First-principles data

According to HSE06+D3(BJ), Zn3Sb6Se2S in Cm has a hole mass (harmonic mean over directions) of 0.217 m_e and an energy of mixing from ZnSb2Se and ZnSb2S in the R3m structure of -1.103 meV/atom.